First-principles data

When an adlayer of vtms on Al/Cu-terminated η2-CuAl(001) (axes b < c < a) (1.48 nm² cell, vtms: vinyltrimethylsilane, SiC5H12) is calculated with r2SCAN+rVV10//rev-vdW-DF2 (remark: not checked against measurements; the surface itself rearranges; a forced packing, past saturation), the E_ads per adsorbate at 3.4 nm⁻² (average, negative = bound) is -0.81 eV. When a C atom (in C5H5Mn; bonded to H, 2 C and Mn; one of 5 alike) of the adsorbed product of the step Si-H* + MnCp2 → Si-Mn(C5H5)* + CpH on hydrogen-passivated Si(100)-2×1 surface with a single H on every dimer atom (adsorbed at an areal density of 0.85/nm²) is calculated with HSE06 ΔSCF on r2SCAN+rVV10 geometries (remark: its lab check passed, but had no case like this; the product may have lower forms), the C 1s binding energy (referenced to the vacuum level of the adsorbate-free surface, calibrated to one measured line) is 289.74 eV. We ran harmonic transition-state theory on rev-vdW-DF2 on the reaction Ru(cymene)(chd)* → Ru(chd)* + cymene* on Ru(0001) precovered with 5.0 O per nm² (1.59 nm² cell, chd: 1,3-cyclohexadiene, cymene: p-cymene) (remark: this method missed its lab check on clean surfaces' barriers; DFT didn't follow the whole path; may be too fast, as any rise to the separated fragments isn't counted) and found that its 200 °C forward rate constant, log10(k/s⁻¹) is 2.5, its 300 °C forward rate constant, log10(k/s⁻¹) is 4.1 and its 400 °C forward rate constant, log10(k/s⁻¹) is 5.2. We ran RPBE//rev-vdW-DF2 on the reaction AlCl3* → AlCl2* + Cl* on Al-terminated γ-TiAl(110) precovered with 3.7 CH3CH(CH3)O per nm² (1.37 nm² cell) (remark: the layer rearranges into a higher form than its reference, and a lower one may exist; the search may have missed a lower arrangement of the layer; any barrier to entering the layer is left out; no saddle, as the path falls straight to the products) and found that its top of the proposed energy profile, with the gas-phase reactant as the zero of energy is 0.67 eV. We ran HSE06 + a hydrogenic model with r2SCAN's band mass on La on Zn's site in MgZn3Se4 (P-43m) (an ordered alloy) (remark: less sure for a partly filled d or f shell; the host's gap may be too narrow; this method missed its lab check) and found that its ε(+1/0) − Ev is 2.61 eV and its Ec − ε(+1/0) is 0.03 eV. We ran HSE06 hybrid DFT on V_O near the interface of orthorhombic HfO2 with its (100) face on amorphous Al2O3 (d = 4.2 Å from interface 1 into a-Al2O3, local coordination 3 × Al) (remark: one site in one model; a metastable level; this method missed its lab check) and found that its Et − EV (+1/0, o-HfO2) is 3.60 eV, its (+1/0) transition level below the conduction band minimum of orthorhombic HfO2 is 2.43 eV, its thermodynamic transition level ε(+1/0) relative to the valence band maximum of amorphous Al2O3 is 3.15 eV and its energy from the +1/0 transition level up to the amorphous Al2O3 CBM is 2.29 eV. When an O vacancy near the interface of SiO2 on relaxed Si0.25Ge0.75(001) (5.4 Å into the amorphous SiO2 from interface 1, total charge 0, reaction: Si-Si + H2 → Si-H + H-Si) is calculated with RPBE (remark: one path at one site in one model; may include a change elsewhere in the stack; not checked against measurements), the initial-state energy relative to the isolated neutral site and gas-phase H2 is 0.49 eV, the transition-state energy relative to the isolated neutral site and gas-phase H2 is 2.60 eV and the EFS − E(site⁰) − E(H2, gas) is -0.39 eV. When CH3CH(CH3)OH(ads) → CH3C(CH3)OH(ads) + H(ads) on Mo(110) at a PF3 precoverage of 3.6 nm⁻² (surface cell area 1.12 nm²) is calculated with r2SCAN+rVV10//rev-vdW-DF2 (remark: the same calculation in rev-vdW-DF2 missed its lab check on clean surfaces' barriers), the Ea from the adsorbed reactant is 0.92 eV and the transition-state energy relative to that on the clean surface, both referenced to the gas phase is -0.27 eV.